Simulation summary

[revTPSS] W (tungsten): bulk modulus = 328 GPa; vs measured: bulk modulus 307 GPa
[PBE+D3] Ge2CO2, sheet, -1.5% biaxial strain in its plane: ionization energy = 7.87 eV
[MACE-MPA-0+D3(BJ) (machine-learned potential)] K5RbBr6 (space group C2/m): formation energy = -2.02 eV/atom
[LDA] TaVSi2 (space group Pmmm): volume = 13.9 Å³/atom
[PBEsol] Sn2CuAgNi4 (space group P4/mmm), uniaxial [100] strain of +1%, laterally clamped: mean distance to the nearest neighbour = 2.574 Å, shortest distance from Ag to its first shell of neighbours = 2.653 Å, longest distance from Ag to its first shell of neighbours = 3.151 Å
[PBE] CrTaN2 (space group P4/mmm) (remark: doubtful: it includes the strain energy of another functional's geometry): formation energy = -0.68 eV/atom
[PBE] Ga3InN2Sb2 (space group R3m): density of states within about 0.2 eV of the Fermi level = 0.217 states/eV per atom
[MACE-MPA-0 (machine-learned potential)] NiPd2RuSi4 (space group Pm), under uniaxial strain of -1.2% in the [100] direction: energy relative to the unstrained cell = 1.296 meV/atom, uniaxial stress, positive in tension = -2.522 GPa
[PET-OMAD-S (machine-learned potential)] Nb5TaC6 (space group Pmm2) (remark: without LO-TO splitting): highest zone-center phonon frequency = 608 cm-1
[PBEsol] VNbO4 (space group I4_1md): formation energy = -2.62 eV/atom
[CHGNet 0.3.0+D3(BJ) (machine-learned potential)] AlIn3As4 (space group R3m), -0.75% (0001) biaxial strain: volume = 26.5 Å³/atom
[GW (G₀W₀@PBE)] 4H-silicon carbide, -1% (0001) biaxial strain: theoretical band gap = 3.00 eV; vs measured: unstrained SiC (4H, P63mc): band gap 3.26 eV (300 K)
[PBEsol] In4Ga2P3As3 (space group Cm), -0.75% uniaxial strain along [001]: lattice constant a = 18.10 Å, lattice constant b = 4.114 Å, lattice constant c = 8.202 Å, density = 5.115 g/cm³, mean distance to the nearest neighbour = 2.487 Å, shortest distance from P to its first shell of neighbours = 2.413 Å
[PBEsol] PbCdSSe (space group P3m1): mean electron effective mass = 0.27 m_e
[HSE06@PBE] SrBi2O4, sheet, +1.5% biaxial strain in its plane: ionization energy = 5.87 eV
[r2SCAN+D3(BJ)] Ba2Si (space group Fm-3m): lowest optical phonon at the zone centre (negative if imaginary) = 79.22 cm⁻¹